Computed values

SG4 predicts that a (010)-oriented surface of orthorhombic Zr₂Ti₃N₅ (Immm, no. 71) (4.4 Å film) has a calculated VBM–CBM gap of 0.00 eV.
HSE06 gives a (001)-oriented surface of tetragonal BaIn₄Ge₂ (P4₂/mnm, no. 136) (11.2 Å film) a calculated VBM–CBM gap of 0.00 eV.
r²SCAN gives a (100)-oriented surface of tetragonal Hg₄ZnS₅ (I4̄m2, no. 119) (4.1 Å film) a calculated VBM–CBM gap of 1.57 eV.
GW (G0W0 from HSE06) predicts that rhombohedral MgZn₃C₄N₈ (R3̄m, no. 166) has a calculated VBM–CBM gap of 4.43 eV.
LDA gives a (001)-oriented surface of monoclinic MnAu₆Ag₂ (C2/m, no. 12) (16.4 Å film) a calculated VBM–CBM gap of 0.00 eV.
LDA predicts that orthorhombic RbHg₂InTe₄ (I222, no. 23) has a calculated VBM–CBM gap of 1.21 eV.
PBEsol predicts that a (001)-oriented surface of tetragonal PtCu₂ (I4₁/amd, no. 141) (16.7 Å film) has a calculated VBM–CBM gap of 0.00 eV.
PBEsol+D3(BJ) gives Sn5SiN8 (Pm) a calculated VBM–CBM gap of 0.40 eV.